## rupture of the Si–N linkage of Si(NHSiH3)2(NH2)-NH2, a molecular model of silicon nitride, by F⁻ together with NH4⁺ in aqueous medium, associative reaction path, 1 M etchant as a preformed complex, 3 added explicit waters
PBE0-D3(BJ)/SMD//B3LYP-D4 results
remark: this method missed its lab check
ΔG_RC relative to isolated reactants (T = 25 °C): 10.7 kJ mol⁻¹
G_rel of the 1st TS (forming Si–F bond, 25 °C, zero at separated reactants): 45.8 kJ mol⁻¹
relative Gibbs energy of intermediate 1 (adduct, 25 °C, separated reactants = 0): -12.0 kJ mol⁻¹
G(INT2, adduct) − G(separated reactants) at 25 °C: -12.4 kJ mol⁻¹
ΔG of TS2 vs. separated reactants (Si–N cleavage, 25 °C): 12.8 kJ mol⁻¹
ΔG_PC relative to isolated reactants (T = 25 °C): -51.7 kJ mol⁻¹

## rupture of the Si–N linkage of the SiF2-NH moiety in a ring-shaped silicon nitride model cluster, SiF2NH(SiH2NH)3, by the OH⁻ ion in water, 1 M etchant, 3 more waters treated explicitly, associative channel
PBE0-D3(BJ)/SMD//B3LYP-D4 results
remark: this method missed its lab check
ΔG_RC relative to isolated reactants (T = 25 °C): 25.1 kJ mol⁻¹
G_rel of the 1st TS (forming Si–O bond, 25 °C, zero at separated reactants): 47.2 kJ mol⁻¹
relative Gibbs energy of intermediate 1 (adduct, 25 °C, separated reactants = 0): 35.0 kJ mol⁻¹
G(INT2, adduct) − G(separated reactants) at 25 °C: -35.8 kJ mol⁻¹
relative Gibbs energy of intermediate 3 (adduct, 25 °C, separated reactants = 0): 11.4 kJ mol⁻¹
free-energy change at 25 °C on going from the separated reactants to the fourth transition state (in which Si–N breaks and H is transferred): 18.8 kJ mol⁻¹

## the aqueous oxidation of the Si-H bond of Si(OSiH3)2(SiH3)-H (a cluster model of silicon's native oxide) by H2O2 with HF, 3 further explicit waters, etchant at 1 mol/L, its parts already together, multistep oxidation
ωB97M-V/C-PCM//B3LYP-D4 results
remark: this method missed its lab check
ΔG_RC relative to isolated reactants (T = 25 °C): 36.9 kJ mol⁻¹
ΔG(INT) vs. separated reactants (adduct, 25 °C): 73.4 kJ mol⁻¹
Gibbs free energy of TS2 (H–O formation, Si–H and O–O cleavage, H transfer) relative to the separated reactants at 25 °C: 136.0 kJ mol⁻¹
ΔG_PC relative to isolated reactants (T = 25 °C): -431.0 kJ mol⁻¹

## wet-etch step in which H3PO4(aq) cleaves the Ga-O bond of Ga(OH)2(H2O)-OIn(OH)2(H2O) (a cluster standing in for IGZO, ITO or another oxide of In, Ga, Zn or Sn), 1 M etchant, 3 more waters treated explicitly, bond from the metal to the incoming group forms first
r2SCAN-D4/SMD//B3LYP-D4 results
remark: this method missed its lab check; includes the metal's uptake of water; the metal may hold too few waters; forms with a further bridge, which can be much lower, were left out
ΔG_RC relative to isolated reactants (T = 25 °C): -92.6 kJ mol⁻¹
G_rel of the Ga–O bond-forming, H-transfer transition state TS1 (25 °C, zero at separated reactants): -86.2 kJ mol⁻¹
Gibbs free energy of the intermediate (bond intact, new non-water ligand on the metal) relative to the separated reactants at 25 °C: -103.3 kJ mol⁻¹
ΔG of TS2 vs. separated reactants (Ga–O cleavage, 25 °C): -59.8 kJ mol⁻¹
ΔG_PC relative to isolated reactants (T = 25 °C): -91.7 kJ mol⁻¹

## aqueous-phase scission of the germanium–silicon bond in Ge(SiH3)(OH)F-SiH3 (a molecular model for SiGe) by the F⁻ ion, 1 M etchant, 3 more waters treated explicitly, associative channel
PBE0-D3(BJ)/SMD//B3LYP-D4 results
remark: this method missed its lab check
ΔG_RC relative to isolated reactants (T = 25 °C): 22.6 kJ mol⁻¹
relative Gibbs energy of intermediate 1 (adduct, 25 °C, separated reactants = 0): 20.5 kJ mol⁻¹
Gibbs energy of TS II relative to the separated reactants, Ge–O bond formation and Ge–Si bond cleavage, 25 °C: 134.6 kJ mol⁻¹
relative Gibbs energy ΔG of INT2 (bond cleaved, incoming group bound to the central atom, 25 °C, separated reactants as zero): 127.4 kJ mol⁻¹
Gibbs energy ΔG of transition state 3 (hydrogen transfer step) with respect to infinitely separated reactants at 25 °C: 126.7 kJ mol⁻¹
ΔG_PC relative to isolated reactants (T = 25 °C): -1.7 kJ mol⁻¹

## the aqueous cleavage of the Si-Ge bond of Si(GeH3)(OH)2-GeH3 (a cluster model of SiGe) by OH⁻, 6 further explicit waters, etchant at 1 mol/L, associative path
PBE0-D3(BJ)/SMD//B3LYP-D4 results
remark: this method missed its lab check
ΔG_RC relative to isolated reactants (T = 25 °C): -28.2 kJ mol⁻¹
G_rel of the Si–O bond-forming, H-transfer transition state TS1 (25 °C, zero at separated reactants): 34.6 kJ mol⁻¹
relative Gibbs energy of intermediate 1 (adduct, 25 °C, separated reactants = 0): 5.2 kJ mol⁻¹
ΔG of TS2 vs. separated reactants (Si–Ge cleavage, 25 °C): 7.5 kJ mol⁻¹
relative Gibbs energy ΔG of INT2 (bond cleaved, incoming group bound to the central atom, 25 °C, separated reactants as zero): -32.8 kJ mol⁻¹
Gibbs energy ΔG of transition state 3 (hydrogen transfer step) with respect to infinitely separated reactants at 25 °C: -26.9 kJ mol⁻¹

## Si(NHSiH3)3-NH2 + HO2⁻ (O-O intact) in aqueous solution, Si-N bond cleavage (silicon nitride cluster model), 1 M etchant, 3 more waters treated explicitly, associative channel
LC-ωPBE-D3(BJ)/SMD//B3LYP-D4 results
remark: this method missed its lab check
ΔG_RC relative to isolated reactants (T = 25 °C): 15.0 kJ mol⁻¹
G_rel of the 1st TS (forming Si–O bond, 25 °C, zero at separated reactants): 40.0 kJ mol⁻¹
relative Gibbs energy of intermediate 1 (adduct, 25 °C, separated reactants = 0): 23.6 kJ mol⁻¹
G(INT2, adduct) − G(separated reactants) at 25 °C: 14.9 kJ mol⁻¹
ΔG_PC relative to isolated reactants (T = 25 °C): -21.4 kJ mol⁻¹

## aqueous cleavage of the Si-C bond of SiF3-C6H5 (a cluster model of a low-k film, as made or after a plasma) by water, +3 explicit H2O, pure H2O, associative
r2SCAN-D4/SMD//B3LYP-D4 results
remark: this method missed its lab check
ΔG_RC relative to isolated reactants (T = 25 °C): 18.8 kJ mol⁻¹
G_rel of the 1st TS (forming Si–O bond, 25 °C, zero at separated reactants): 26.5 kJ mol⁻¹
ΔG(INT) vs. separated reactants (adduct, 25 °C): 15.0 kJ mol⁻¹
TS2 free energy relative to the reactants at infinite separation (Si-C breaking, transfer of 3 H, T = 25 °C): 99.1 kJ mol⁻¹
ΔG_PC relative to isolated reactants (T = 25 °C): -81.5 kJ mol⁻¹

## acid hydrolysis of the Ge–O bond in the GeO2 cluster model Ge(OH)3-OGe(OH)3 by aqueous H3O⁺, 1 M etchant, 6 more waters treated explicitly, associative channel
r2SCAN-D4/SMD//B3LYP-D4 results
remark: this method missed its lab check; probably too high, as the hydronium must stay beside the bond
ΔG_RC relative to isolated reactants (T = 25 °C): 7.0 kJ mol⁻¹
G_rel of the 1st TS (forming Ge–O bond, 25 °C, zero at separated reactants): 34.3 kJ mol⁻¹
relative Gibbs energy of intermediate 1 (adduct, 25 °C, separated reactants = 0): 20.6 kJ mol⁻¹
free energy of the hydrogen-transfer transition state TS2 with respect to the isolated reactants at 25 °C: 26.7 kJ mol⁻¹
G(INT2, adduct) − G(separated reactants) at 25 °C: 28.7 kJ mol⁻¹
Gibbs energy ΔG of transition state 3 (hydrogen transfer step) with respect to infinitely separated reactants at 25 °C: 29.7 kJ mol⁻¹

## breaking of the Cd-Se bond in a cluster model of CdSe, Cd(OH)(H2O)2-SeH, on reaction with HCl in the aqueous phase, microsolvated by 3 additional H2O, c(preassociated etchant) = 1 mol/L, entering ligand first adds to the metal center
PBE0-D3(BJ)/SMD//B3LYP-D4 results
remark: this method missed its lab check; includes the metal's uptake of water; the metal may hold too few waters
ΔG_RC relative to isolated reactants (T = 25 °C): -70.9 kJ mol⁻¹
free energy of activation for step 1 (Cd-O bond rupture with Cd-Cl bond formation) relative to the separate reactants at 25 °C: -56.1 kJ mol⁻¹
Gibbs free energy of the intermediate (bond intact, new non-water ligand on the metal) relative to the separated reactants at 25 °C: -90.3 kJ mol⁻¹
ΔG of TS2 vs. separated reactants (Cd–Se cleavage, 25 °C): -31.4 kJ mol⁻¹
ΔG_PC relative to isolated reactants (T = 25 °C): -36.2 kJ mol⁻¹

## breaking of the In-O bond in a cluster model of In2O3, InCl2(H2O)-OIn(OH)2(H2O), on reaction with HCl in the aqueous phase, microsolvated by 3 additional H2O, c(preassociated etchant) = 1 mol/L, entering ligand first adds to the metal center
ωB97M-V/SMD//B3LYP-D4 results
remark: this method missed its lab check; includes the metal's uptake of water; the metal may hold too few waters; forms with a further bridge, which can be much lower, were left out
ΔG_RC relative to isolated reactants (T = 25 °C): -83.6 kJ mol⁻¹
G_rel of the 1st TS (forming In–Cl bond, 25 °C, zero at separated reactants): -76.8 kJ mol⁻¹
Gibbs free energy of the intermediate (bond intact, new non-water ligand on the metal) relative to the separated reactants at 25 °C: -109.3 kJ mol⁻¹
ΔG of TS2 vs. separated reactants (In–O cleavage, 25 °C): -67.0 kJ mol⁻¹
ΔG_PC relative to isolated reactants (T = 25 °C): -74.6 kJ mol⁻¹

## aqueous-phase Si–H bond scission by H2O with NH3 assistance in the Si model cluster Si(SiH3)(OH)2-H, 1 M etchant, 3 more waters treated explicitly, associative channel
PBE0-D3(BJ)/SMD//B3LYP-D4 results
remark: this method missed its lab check
ΔG_RC relative to isolated reactants (T = 25 °C): 5.2 kJ mol⁻¹
G_rel of the Si–O bond-forming, H-transfer transition state TS1 (25 °C, zero at separated reactants): 44.4 kJ mol⁻¹
ΔG(INT) vs. separated reactants (adduct, 25 °C): 39.0 kJ mol⁻¹
free energy of the second transition state (Si–H bond breaking and hydrogen transfer) with respect to the isolated reactants at 25 °C: 57.5 kJ mol⁻¹
ΔG_PC relative to isolated reactants (T = 25 °C): -71.3 kJ mol⁻¹

## SiH(GeH3)2-H + H2O2 + HCl in water, oxidation at the Si-H bond (cluster model of SiGe), 3 additional explicit water molecules, 1 M preassociated etchant, single-step oxidation
ωB97M-V/SMD//B3LYP-D4 results
remark: this method missed its lab check
ΔG_RC relative to isolated reactants (T = 25 °C): 32.7 kJ mol⁻¹
ΔG_PC relative to isolated reactants (T = 25 °C): -402.0 kJ mol⁻¹

## aqueous HF-assisted peracetic acid oxidation of the Si-Si bond of SiH(SiH3)F-SiH3, a cluster model for silicon, 1 mol dm⁻³ preassociated etchant, 3 further water molecules treated explicitly, oxidation in more than one elementary step
PBE0-D3(BJ)/SMD//B3LYP-D4 results
remark: this method missed its lab check
ΔG_RC relative to isolated reactants (T = 25 °C): 28.7 kJ mol⁻¹
ΔG(INT) vs. separated reactants (adduct, 25 °C): 37.5 kJ mol⁻¹
free energy of the second transition state (formation of the Si-O bond, cleavage of the Si-Si and O-O bonds and 3 hydrogen transfers) with respect to the isolated reactants at 25 °C: 67.5 kJ mol⁻¹
ΔG_PC relative to isolated reactants (T = 25 °C): -486.1 kJ mol⁻¹

## the aqueous cleavage of the Si-O bond of Si(CH=CH2)(CH3)2-OSiH3 (a cluster model of a silylated oxide or low-k film) by OH⁻, 3 further explicit waters, etchant at 1 mol/L, associative path
ωB97M-V/SMD//B3LYP-D4 results
remark: this method missed its lab check
ΔG_RC relative to isolated reactants (T = 25 °C): 35.3 kJ mol⁻¹
G_rel of the 1st TS (forming Si–O bond, 25 °C, zero at separated reactants): 63.4 kJ mol⁻¹
ΔG(INT) vs. separated reactants (adduct, 25 °C): 53.9 kJ mol⁻¹
ΔG of TS2 vs. separated reactants (Si–O cleavage, 25 °C): 59.1 kJ mol⁻¹
ΔG_PC relative to isolated reactants (T = 25 °C): 0.1 kJ mol⁻¹

## the aqueous cleavage of the Ge-O bond of Ge(OH)F2-OSiH3 (a cluster model of SiGe's oxide) by H2O2 (keeping its O-O bond), 3 further explicit waters, etchant at 1 mol/L, associative path
ωB97M-V/C-PCM//B3LYP-D4 results
remark: this method missed its lab check
ΔG_RC relative to isolated reactants (T = 25 °C): 26.8 kJ mol⁻¹
relative Gibbs energy of intermediate 1 (adduct, 25 °C, separated reactants = 0): 11.9 kJ mol⁻¹
G(INT2, adduct) − G(separated reactants) at 25 °C: 19.6 kJ mol⁻¹
relative Gibbs energy of the third transition state (Ge-O bond formation, 25 °C, separated reactants = 0): 31.5 kJ mol⁻¹
relative Gibbs energy of intermediate 3 (adduct, 25 °C, separated reactants = 0): 18.8 kJ mol⁻¹
Gibbs free energy of the fourth transition state (H transfer) relative to the separated reactants at 25 °C: 23.5 kJ mol⁻¹

## the aqueous cleavage of the Ge-Si bond of GeH2(SiH3)-SiH3 (a cluster model of SiGe) by F⁻, 6 further explicit waters, etchant at 1 mol/L, direct path with no adduct
ωB97M-V/C-PCM//B3LYP-D4 results
remark: this method missed its lab check
ΔG_RC relative to isolated reactants (T = 25 °C): 37.7 kJ mol⁻¹
G(INT1) − G(separated reactants), bond-cleaved species with a new group at the center, 25 °C: 165.3 kJ mol⁻¹
relative Gibbs energy ΔG of INT2 (bond cleaved, incoming group bound to the central atom, 25 °C, separated reactants as zero): 155.4 kJ mol⁻¹
Gibbs energy ΔG of transition state 3 (hydrogen transfer step) with respect to infinitely separated reactants at 25 °C: 161.2 kJ mol⁻¹
ΔG_PC relative to isolated reactants (T = 25 °C): 47.1 kJ mol⁻¹

## aqueous cleavage of the Ge-O bond of Ge(GeH3)2(OH)-OGeH3 (a cluster model of germanium's native oxide) by acid hydrolysis with H3O⁺, 1 M etchant, 3 more waters treated explicitly, associative channel
ωB97M-V/SMD//B3LYP-D4 results
remark: this method missed its lab check
ΔG_RC relative to isolated reactants (T = 25 °C): 15.5 kJ mol⁻¹
G_rel of the 1st TS (forming Ge–O bond, 25 °C, zero at separated reactants): 30.9 kJ mol⁻¹
ΔG(INT) vs. separated reactants (adduct, 25 °C): 26.9 kJ mol⁻¹
ΔG_TS2 (Ge-O breaking + H transfer, T = 25 °C, relative to the free reactants): 30.0 kJ mol⁻¹
ΔG_PC relative to isolated reactants (T = 25 °C): 21.9 kJ mol⁻¹

## aq. H2O2 oxidation of Al(OH)2(H2O)-PH2 (Al-P bond, AlP cluster model), 3 more waters included explicitly, 1 mol dm⁻³ etchant, oxidation proceeds stepwise
ωB97M-V/C-PCM//B3LYP-D4 results
remark: this method missed its lab check; includes the metal's uptake of water; the metal may hold too few waters
ΔG_RC relative to isolated reactants (T = 25 °C): -19.3 kJ mol⁻¹
G(TS1) − G(separated reactants) for H transfer at 25 °C: 30.0 kJ mol⁻¹
ΔG(INT1) relative to the separated reactants, bond intact and no new ligand but water on the metal, 25 °C: -30.3 kJ mol⁻¹
ΔG of TS2 vs. separated reactants (Al–O formation, 25 °C): -29.9 kJ mol⁻¹
Gibbs free energy of the second intermediate (bond intact, new non-water ligand on the metal) relative to the separated reactants at 25 °C: -43.5 kJ mol⁻¹
Gibbs free energy of TS3 (2 H transfers) relative to the separated reactants at 25 °C: -29.0 kJ mol⁻¹

## Ti–N bond cleavage in Ti(OH)3-NH2 (a cluster model of an oxidized titanium nitride surface) by HF in aqueous solution, 1 M etchant, 3 more waters treated explicitly, bond from the metal to the incoming group forms first
ωB97M-V/SMD//B3LYP-D4 results
remark: this method missed its lab check; includes the metal's uptake of water; the metal may hold too few waters
ΔG_RC relative to isolated reactants (T = 25 °C): -24.7 kJ mol⁻¹
G_rel of the 1st TS (forming Ti–F bond, 25 °C, zero at separated reactants): -1.4 kJ mol⁻¹
Gibbs free energy of the intermediate (bond intact, new non-water ligand on the metal) relative to the separated reactants at 25 °C: -50.9 kJ mol⁻¹
ΔG of TS2 vs. separated reactants (Ti–N cleavage, 25 °C): -18.0 kJ mol⁻¹

## Ge–Ge bond-breaking reaction of N(CH3)4⁺/OH⁻ with GeH(GeH3)(OH)-GeH3, a cluster model for germanium, in water, associative reaction path, 1 M etchant as a preformed complex, 3 added explicit waters
r2SCAN-D4/SMD//B3LYP-D4 results
remark: this method missed its lab check
ΔG_RC relative to isolated reactants (T = 25 °C): 3.1 kJ mol⁻¹
G_rel of the Ge–O bond-forming, H-transfer transition state TS1 (25 °C, zero at separated reactants): 32.6 kJ mol⁻¹
relative Gibbs energy of intermediate 1 (adduct, 25 °C, separated reactants = 0): 26.6 kJ mol⁻¹
relative Gibbs energy ΔG of INT2 (bond cleaved, incoming group bound to the central atom, 25 °C, separated reactants as zero): 46.3 kJ mol⁻¹
Gibbs energy ΔG of transition state 3 (hydrogen transfer step) with respect to infinitely separated reactants at 25 °C: 55.8 kJ mol⁻¹
ΔG_PC relative to isolated reactants (T = 25 °C): 4.8 kJ mol⁻¹

## hydrolysis of the Ge–Si bond in the SiGe cluster model GeH2(SiH3)-SiH3 by H2O in aqueous solution, microsolvated by 2 additional waters, in pure water, direct adduct-free channel
PBE0-D3(BJ)/SMD//B3LYP-D4 results
remark: this method missed its lab check
ΔG_RC relative to isolated reactants (T = 25 °C): 21.9 kJ mol⁻¹
Gibbs energy of activation Δ‡G at 25 °C referenced to the separated reactants (Ge–O bond making, Ge–Si bond breaking, hydrogen transfer): 201.6 kJ mol⁻¹
ΔG_PC relative to isolated reactants (T = 25 °C): 45.4 kJ mol⁻¹

## the aqueous oxidation of the Si-Ge bond of SiH(OH)2-GeH3 (a cluster model of SiGe) by H2O2 with HF, 3 further explicit waters, etchant at 1 mol/L, its parts already together, multistep oxidation
r2SCAN-D4/SMD//B3LYP-D4 results
remark: this method missed its lab check
ΔG_RC relative to isolated reactants (T = 25 °C): 5.8 kJ mol⁻¹
G_rel of the Si–O bond-forming, H-transfer transition state TS1 (25 °C, zero at separated reactants): 51.7 kJ mol⁻¹
relative Gibbs energy of intermediate 1 (adduct, 25 °C, separated reactants = 0): 53.5 kJ mol⁻¹
free energy of the hydrogen-transfer transition state TS2 with respect to the isolated reactants at 25 °C: 50.4 kJ mol⁻¹
G(INT2, adduct) − G(separated reactants) at 25 °C: 40.2 kJ mol⁻¹
relative Gibbs free energy G_rel of TS3 versus separated reactants, Ge-O formation, Si-Ge and O-O bond breaking and H transfer, 25 °C: 38.0 kJ mol⁻¹

## aqueous-phase scission of the germanium–silicon bond in Ge(OH)F2-SiH3 (a molecular model for SiGe) by the F⁻ ion, 1 M etchant, 3 more waters treated explicitly, associative channel
LC-ωPBE-D3(BJ)/SMD//B3LYP-D4 results
remark: this method missed its lab check
ΔG_RC relative to isolated reactants (T = 25 °C): 22.9 kJ mol⁻¹
ΔG(INT) vs. separated reactants (adduct, 25 °C): 5.2 kJ mol⁻¹
Gibbs energy of the second transition state relative to the separated reactants (Ge-O forms, Ge-Si breaks and H transfer, 25 °C): 166.3 kJ/mol
ΔG_PC relative to isolated reactants (T = 25 °C): -20.2 kJ mol⁻¹

## Si-O bond breaking by acid hydrolysis (H3O⁺, aqueous) in the Si(CH3)F2-OSiH3 cluster model of a low-dielectric-constant organosilicate, 1 M etchant, 3 more waters treated explicitly, associative channel
PBE0-D3(BJ)/SMD//B3LYP-D4 results
remark: this method missed its lab check; probably too high, as the hydronium must stay beside the bond
ΔG_RC relative to isolated reactants (T = 25 °C): 36.4 kJ mol⁻¹
relative Gibbs energy of intermediate 1 (adduct, 25 °C, separated reactants = 0): 87.4 kJ mol⁻¹
free energy of the hydrogen-transfer transition state TS2 with respect to the isolated reactants at 25 °C: 96.3 kJ mol⁻¹
G(INT2, adduct) − G(separated reactants) at 25 °C: 88.2 kJ mol⁻¹
ΔG_PC relative to isolated reactants (T = 25 °C): 51.4 kJ mol⁻¹

## breaking of the Y-O bond in a cluster model of Y2O3, YF2(H2O)-OY(OH)2(H2O), on reaction with H3PO4 in the aqueous phase, 1 M etchant, 3 more waters treated explicitly, bond from the metal to the incoming group forms first
LC-ωPBE-D3(BJ)/SMD//B3LYP-D4 results
remark: this method missed its lab check; includes the metal's uptake of water; the metal may hold too few waters; forms with a further bridge, which can be much lower, were left out
ΔG_RC relative to isolated reactants (T = 25 °C): -140.6 kJ mol⁻¹
G_rel of the 1st TS (forming Y–O bond, 25 °C, zero at separated reactants): -135.6 kJ mol⁻¹
ΔG(INT1) at 25 °C relative to separated reactants (scissile bond intact, incoming non-water ligand coordinated to the metal): -172.5 kJ mol⁻¹
ΔG of TS2 vs. separated reactants (Y–O formation, 25 °C): -156.6 kJ mol⁻¹
Gibbs free energy of the second intermediate (bond intact, new non-water ligand on the metal) relative to the separated reactants at 25 °C: -175.7 kJ mol⁻¹
ΔG_PC relative to isolated reactants (T = 25 °C): -141.7 kJ mol⁻¹

## Si–Si bond cleavage by water in the Si cluster model SiH(SiH3)2-SiH3 in the aqueous phase, microsolvated by 4 additional waters, in pure water, direct adduct-free channel
r2SCAN-D4/SMD//B3LYP-D4 results
remark: this method missed its lab check
ΔG_RC relative to isolated reactants (T = 25 °C): 24.9 kJ mol⁻¹
ΔG(TS) relative to separated reactants (Si–O formation, Si–Si scission, H transfer, 25 °C): 140.7 kJ mol⁻¹
ΔG_PC relative to isolated reactants (T = 25 °C): -23.0 kJ mol⁻¹

## aqueous oxidation of the Si-Si bond of Si(NH2)3-SiH3 (a cluster model of silicon-rich nitride) by HO2⁻, 3 more waters included explicitly, 1 mol dm⁻³ etchant, oxidation proceeds stepwise
ωB97M-V/SMD//B3LYP-D4 results
remark: this method missed its lab check
ΔG_RC relative to isolated reactants (T = 25 °C): 20.0 kJ mol⁻¹
G_rel of the 1st TS (forming Si–O bond, 25 °C, zero at separated reactants): 37.4 kJ mol⁻¹
ΔG(INT) vs. separated reactants (adduct, 25 °C): 21.0 kJ mol⁻¹
TS2 free energy at 25 °C referenced to infinitely separated reactants (Si-O bond making, Si-Si and O-O bond breaking): 31.3 kJ mol⁻¹
ΔG_PC relative to isolated reactants (T = 25 °C): -544.9 kJ mol⁻¹

## breaking of the Nb-O bond in a cluster model of Nb2O5, NbO(OH)2-ONbO(OH)2, on reaction with HF in the aqueous phase, 1 M etchant, 3 more waters treated explicitly, bond from the metal to the incoming group forms first
PBE0-D3(BJ)/SMD//B3LYP-D4 results
remark: this method missed its lab check; includes the metal's uptake of water; the metal may hold too few waters; forms with a further bridge, which can be much lower, were left out
ΔG_RC relative to isolated reactants (T = 25 °C): -10.2 kJ mol⁻¹
G_rel of the Nb–F bond-forming, H-transfer transition state TS1 (25 °C, zero at separated reactants): 0.2 kJ mol⁻¹
Gibbs free energy of the intermediate (bond intact, new non-water ligand on the metal) relative to the separated reactants at 25 °C: -37.1 kJ mol⁻¹
ΔG of TS2 vs. separated reactants (Nb–O cleavage, 25 °C): -8.5 kJ mol⁻¹
ΔG_PC relative to isolated reactants (T = 25 °C): -19.7 kJ mol⁻¹

## HF-induced splitting of the Si–N bond in a water-solvated silicon nitride cluster (Si(OH)3-NH2), 1 M etchant, 2 more waters treated explicitly, associative channel
ωB97M-V/C-PCM//B3LYP-D4 results
remark: this method missed its lab check
ΔG_RC relative to isolated reactants (T = 25 °C): 5.9 kJ mol⁻¹
G_rel of the 1st TS (forming Si–F bond, 25 °C, zero at separated reactants): 21.9 kJ mol⁻¹
ΔG(INT) vs. separated reactants (adduct, 25 °C): -43.3 kJ mol⁻¹
ΔG of TS2 vs. separated reactants (Si–N cleavage, 25 °C): -20.2 kJ mol⁻¹
ΔG_PC relative to isolated reactants (T = 25 °C): -49.0 kJ mol⁻¹

## OH⁻-mediated Si–N bond breaking in the SiF3-NHSiH3 cluster model of silicon nitride in water, 1 M etchant, 2 more waters treated explicitly, associative channel
DLPNO-CCSD(T)/CBS//B3LYP-D4 plus ωB97M-V/SMD solvation results
remark: this method missed its lab check
ΔG_RC relative to isolated reactants (T = 25 °C): -5.2 kJ mol⁻¹
G_rel of the Si–O bond-forming, H-transfer transition state TS1 (25 °C, zero at separated reactants): 23.2 kJ mol⁻¹
relative Gibbs energy of intermediate 1 (adduct, 25 °C, separated reactants = 0): -82.1 kJ mol⁻¹
free energy of the hydrogen-transfer transition state TS2 with respect to the isolated reactants at 25 °C: -17.7 kJ mol⁻¹
G(INT2, adduct) − G(separated reactants) at 25 °C: -20.9 kJ mol⁻¹
ΔG_PC relative to isolated reactants (T = 25 °C): -103.3 kJ mol⁻¹

## the aqueous cleavage of the Si-N bond of Si(NH2)2(OH)-N(SiH3)2 (a cluster model of silicon nitride) by HF with HCl, 3 further explicit waters, etchant at 1 mol/L, its parts already together, associative path
PBE0-D3(BJ)/SMD//B3LYP-D4 results
remark: this method missed its lab check
ΔG_RC relative to isolated reactants (T = 25 °C): -29.2 kJ mol⁻¹
G_rel of the Si–F bond-forming, H-transfer transition state TS1 (25 °C, zero at separated reactants): -5.9 kJ mol⁻¹
relative Gibbs energy of intermediate 1 (adduct, 25 °C, separated reactants = 0): -41.0 kJ mol⁻¹
G(INT2, adduct) − G(separated reactants) at 25 °C: -91.8 kJ mol⁻¹
relative Gibbs energy of the third transition state (Si-O bond formation, 25 °C, separated reactants = 0): -76.1 kJ mol⁻¹
relative Gibbs energy of intermediate 3 (adduct, 25 °C, separated reactants = 0): -93.5 kJ mol⁻¹